Q: What does DFT (LDA) give for shandite-type Sn2Ni3S2 (#166)?
A: The density of states within about 0.2 eV of the Fermi energy is 0.520 states/eV per atom.

Task: estimate the DFT-PBEsol result for LuPd3 (Pm-3m).
Answer: density of states within about 0.2 eV of the Fermi energy 0.645 states/eV per atom, Fermi velocity averaged over the Fermi surface 3.867 10⁵ m/s, G_VRH 67.42 GPa, Young's modulus (Voigt–Reuss–Hill average) 177.0 GPa, elastic stiffness c11 216.5 GPa and elastic stiffness c12 128.0 GPa

Q: What does WC give for fluorite-type Ga2Pt (#225)?
A: The density of states within about 0.2 eV of the Fermi energy is 0.401 states/eV per atom, the Fermi velocity averaged over the Fermi surface is 10.14 10⁵ m/s, the elastic stiffness c11 is 139.2 GPa and the elastic stiffness c12 is 107.8 GPa.

Task: estimate the DFT-r2SCAN result for B2 MgLa (Pm-3m) (+1% uniaxial strain along [001]).
Answer: density of states within about 0.2 eV of the Fermi energy 1.016 states/eV per atom, Fermi velocity averaged over the Fermi surface 3.473 10⁵ m/s, Drude plasma energy ħω_p averaged over directions 3.557 eV, unscreened plasma energy in the basal plane 3.527 eV, unscreened plasma frequency along c 3.614 eV and direction-averaged resistivity scaling figure of merit (ρ0λ) 16.01 10⁻¹⁶ Ω m²